Calculated properties

NaCa14Ru(O2)16 in C2/m was studied in r²SCAN, where its mean atomic volume equals 13 Å^3/atom.

Within r2SCAN+rVV10, BiSn2Te4 in R-3m is found to have a mean atomic volume of 33 Å^3/atom.

Within r2SCAN+rVV10, Os2WAl in Fm-3m (NSP calculation) is found to have a mean atomic volume of 14 Å^3/atom.

Ni3Cd2Sn in Fmm2 was studied in r²SCAN, where its mean atomic volume equals 16 Å^3/atom.